{"formula": "Nb2CN", "sg": "No. 166", "case": "+2.4% biaxial strain in the (0001) plane", "xc": "DFT (PBE)", "theoretical band gap [eV]": 0.00}
{"formula": "double perovskite Cs2AgAsCl6", "sg": "No. 225", "case": "+2.4% uniaxial strain along [001], other dimensions held", "xc": "DFT (PBE)", "theoretical smallest direct gap [eV]": 2.290}